Calculated properties

r2SCAN, for the best-conducting or the mean polarisation gives Ga6N5 (P3m1) a photon energy at which transitions between bands give an ε2 of 1 for the best-conducting or the mean polarisation of 0.56 eV and an energy of the lowest plasmon for the best-conducting or the mean polarisation of 1.94 eV.